DFT results

At the DFT-HSE06 level, Be2(BO3)(OH)·H2O [P1] shows a theoretical smallest direct gap of 7.70 eV. At the DFT-r2SCAN level, a magnesium interstitial defect in Zr₆P₂O [C2/m, No. 12] shows an E_bind (single Mg interstitial) of -4.36 eV, an insertion voltage for a single Mg atom of -2.18 V, a partial atomic volume of a single added Mg atom of 26.4 Å3 and a net spin moment change of the simulation cell after inserting one magnesium atom of 0.00 μB. According to DFT-r2SCAN, a helium interstitial defect in tetragonal pentavanadium trisilicide (remark: in a cell of 16 atoms) has an E_bind (single He interstitial) of -3.86 eV and a partial atomic volume of a single added He atom of 5.8 Å3. As measured, Bi2Te3 (R-3m) has a density of 7.7 g/cm³ (tetradymite) and a cohesive energy of 2.34 eV per atom (heats of formation). According to r²SCAN+rVV10, rhombohedral bismuth(III) telluride has a theoretical density of 7.59 g/cm³ and a cohesive energy of the solid of 2.79 eV/atom. According to r²SCAN, for its lowest face, Ga₃Sc₄Si [Pmm2, No. 25] has a surface formation energy per unit area of 1.01 J/m^2 and an electron work function of 3.21 eV. At the r²SCAN+rVV10 level, a neutral vacancy on the selenium sublattice in HfLi₂Se₂S [Immm, No. 71] (remark: unsure) shows a vacancy-induced change in total magnetic moment of 0.00 μB. At the DFT-r2SCAN level, the (010) face of InY₂Ge₂ [Cmmm, No. 65] shows a surface energy per unit area of 0.83 J/m^2. At the r²SCAN+rVV10 level, Pb₄PdRh [I422, No. 97] shows an atomic volume of 22.4 Å^3/atom. According to DFT-r2SCAN, the (001) face of Bi₂Sr₂O₂S₃ [C2/m, No. 12] has a surface energy per unit area of 0.43 J/m^2. According to DFT-r2SCAN, InSr₁₁Ba₂₄O₃₆ [Pm, No. 6] has a shear modulus μ of 39 GPa and a Young's modulus of elasticity of 99 GPa. According to r²SCAN+rVV10, the (110) face of cubic nitrogen tetroxide has a surface energy per unit area of 0.15 J/m^2. According to r²SCAN+rVV10, RePd₈Se₁₅ [P1, No. 1] has an atomic volume of 20.1 Å^3/atom.